formula & space group & case & functional & remark & result \\
\hline
Y2O3 & - & (100) film, about 11 Å thick & GGA-PBEsol & - & ionisation energy 5.20 eV \\
Al3 Ga1 Mg3 O12 Zn3 & Cm & - & LDA & doubtful: it includes the strain energy of another functional's geometry & Zn$_6$GaAl$_3$O$_{12}$–Mg$_6$GaAl$_3$O$_{12}$ mixing energy (Cm endmembers as reference) -4.852 meV atom⁻¹ \\